1. SmLaCrGa6 (F-43m): PET-OMat-S (machine-learned potential) volume 20 Å³ per atom